Computed values

At the CCSD(T)//ωB97X-D3(BJ) level, the gas-phase dissociation TaCl2(OMe) → TaCl(OMe) + Cl (remark: not checked against measurements; a ground state's spin is unsure) shows a bond dissociation energy at 0 K of 4.69 eV.
According to ωB97M-V//ωB97X-D3(BJ), the dissociation of AsH(NH₂) into As(NH₂) and H in the gas phase (remark: not checked against measurements; a ground state's spin is unsure) has a bond dissociation energy at 0 K of 2.90 eV.
According to PBE0-D3(BJ)//ωB97X-D3(BJ), the dissociation of gaseous MgBr into Mg and Br atoms (remark: not checked against measurements) has a bond dissociation energy at 0 K of 2.73 eV.
At the CCSD(T)//ωB97X-D3(BJ) level, cleavage of the La(OH)–OH bond in gas-phase La(OH)₂ (remark: not checked against measurements) shows a bond dissociation energy at 0 K of 5.08 eV.
At the B2GP-PLYP-D3(BJ)//ωB97X-D3(BJ) level, the gas-phase dissociation ZnCl(StBu) → Zn(StBu) + Cl (remark: not checked against measurements) shows a bond dissociation energy at 0 K of 4.44 eV.
According to B2GP-PLYP-D3(BJ)//ωB97X-D3(BJ), the dissociation of VH₄ into VH₃ and H in the gas phase (remark: not checked against measurements) has a bond dissociation energy at 0 K of 1.62 eV.
According to B2GP-PLYP-D3(BJ)//ωB97X-D3(BJ), the gas-phase dissociation CrMe2 → CrMe + CH3 (remark: not checked against measurements) has a bond dissociation energy at 0 K of 1.93 eV.
At the ωB97M-V//ωB97X-D3(BJ) level, the gas-phase dissociation 4-MeOC6H4NH2 → C7H7O (SMILES COc1cc[c]cc1) + NH2 (parent molecule: 4-methoxyaniline) (remark: not checked against measurements) shows a bond dissociation energy at 0 K of 4.48 eV.
According to PBE0-D3(BJ)//ωB97X-D3(BJ), the gas-phase dissociation ZrCp2Me → ZrCpMe + Cp (remark: not checked against measurements) has a bond dissociation energy at 0 K of 4.59 eV.
According to PBE0-D3(BJ)//ωB97X-D3(BJ), the dissociation of MoOFCl into MoOF and Cl in the gas phase (remark: not checked against measurements) has a bond dissociation energy at 0 K of 4.32 eV.
At the CCSD(T)//ωB97X-D3(BJ) level, scission of the bond to H in gaseous CH₂=NH yielding HCNH (parent molecule: methanimine) (remark: not checked against measurements) shows a bond dissociation energy at 0 K of 4.07 eV.
According to B2GP-PLYP-D3(BJ)//ωB97X-D3(BJ), the gas-phase dissociation HfCpCl2 → HfCl2 + Cp (remark: not checked against measurements; spin-contaminated) has a bond dissociation energy at 0 K of 4.80 eV.
At the CCSD(T)//ωB97X-D3(BJ) level, the dissociation of SnClI₃ into SnI₃ and Cl in the gas phase (remark: not checked against measurements) shows a bond dissociation energy at 0 K of 3.40 eV.
At the PBE0-D3(BJ)//ωB97X-D3(BJ) level, cleavage of the Ru(CO)₂–N₂ bond in gas-phase Ru(CO)₂(N₂) (remark: not checked against measurements) shows a bond dissociation energy at 0 K of 0.91 eV.
At the CCSD(T)//ωB97X-D3(BJ) level, the gas-phase dissociation GeCl2(OH) → GeCl(OH) + Cl (remark: not checked against measurements) shows a bond dissociation energy at 0 K of 1.76 eV.
At the CCSD(T)//ωB97X-D3(BJ) level, the gas-phase dissociation CH2=C=O → CHCO + H (parent molecule: ketene) (remark: not checked against measurements) shows a bond dissociation energy at 0 K of 4.51 eV.
At the CCSD(T)//ωB97X-D3(BJ) level, the dissociation of WSCl₃ into WSCl₂ and Cl in the gas phase (remark: not checked against measurements; some of this molecule's thresholds have a large triples correction; a ground state's spin is unsure) shows a bond dissociation energy at 0 K of 3.76 eV.
According to PBE0-D3(BJ)//ωB97X-D3(BJ), the gas-phase dissociation ZnEt → Zn + C2H5 (remark: not checked against measurements) has a bond dissociation energy at 0 K of 0.47 eV.
According to CCSD(T)//ωB97X-D3(BJ), the gas-phase dissociation TeCl(OiPr) → TeCl + OiPr (remark: not checked against measurements) has a bond dissociation energy at 0 K of 2.41 eV.
At the CCSD(T)//ωB97X-D3(BJ) level, the gas-phase dissociation CHCl2Br → CHClBr + Cl (remark: not checked against measurements) shows a bond dissociation energy at 0 K of 3.14 eV.
At the r2SCAN-D4//ωB97X-D3(BJ) level, the gas-phase dissociation GaMe(CF3) → Ga(CF3) + CH3 (remark: not checked against measurements) shows a bond dissociation energy at 0 K of 1.37 eV.
According to B2GP-PLYP-D3(BJ)//ωB97X-D3(BJ), the gas-phase dissociation GeMe2 → GeMe + CH3 (remark: not checked against measurements; a structure keeps a stray imaginary mode) has a bond dissociation energy at 0 K of 2.69 eV.
According to B2GP-PLYP-D3(BJ)//ωB97X-D3(BJ), the gas-phase dissociation SeH(SiH3) → Se(SiH3) + H (remark: not checked against measurements) has a bond dissociation energy at 0 K of 3.17 eV.
At the ωB97M-V//ωB97X-D3(BJ) level, the gas-phase dissociation ZrCp(OH) → Zr(OH) + Cp (remark: not checked against measurements) shows a bond dissociation energy at 0 K of 4.48 eV.
At the B2GP-PLYP-D3(BJ)//ωB97X-D3(BJ) level, the gas-phase dissociation PFBr2 → PBr2 + F (remark: not checked against measurements) shows a bond dissociation energy at 0 K of 4.79 eV.
At the r2SCAN-D4//ωB97X-D3(BJ) level, the gas-phase dissociation RhCp(chd) → RhCp + chd (chd: 1,3-cyclohexadiene) (remark: not checked against measurements) shows a bond dissociation energy at 0 K of 3.59 eV.
According to B2GP-PLYP-D3(BJ)//ωB97X-D3(BJ), cleavage of the Pd(CO)₂–CO bond in gas-phase Pd(CO)₃ (remark: not checked against measurements) has a bond dissociation energy at 0 K of 0.79 eV.
According to PBE0-D3(BJ)//ωB97X-D3(BJ), cleavage of the Ni(CO)(NH₃)–CO bond in gas-phase Ni(CO)₂(NH₃) (remark: not checked against measurements) has a bond dissociation energy at 0 K of 1.21 eV.
According to ωB97M-V//ωB97X-D3(BJ), the gas-phase dissociation BCl2(OSiMe3) → BCl(OSiMe3) + Cl (remark: not checked against measurements) has a bond dissociation energy at 0 K of 5.24 eV.
According to CCSD(T)//ωB97X-D3(BJ), the gas-phase dissociation RhF2(OH) → RhF2 + OH (remark: not checked against measurements) has a bond dissociation energy at 0 K of 2.04 eV.
At the B2GP-PLYP-D3(BJ)//ωB97X-D3(BJ) level, the dissociation of TeCl₄ into TeCl₃ and Cl in the gas phase (remark: not checked against measurements) shows a bond dissociation energy at 0 K of 2.43 eV.
According to PBE0-D3(BJ)//ωB97X-D3(BJ), the gas-phase dissociation ScMe2(OH) → ScMe(OH) + CH3 (remark: not checked against measurements) has a bond dissociation energy at 0 K of 2.82 eV.